Simulation summary

formula & symmetry & case & theory & calculated electronic gap between occupied and empty levels [eV] \\
\hline
trigonal AlIn$_{5}$P$_{4}$Sb$_{2}$ & P3m1, No. 156 & Sn replacing Sb (SnSb) (site 1 of 2), 1 in every 6 substituted & HSE & 0.000 \\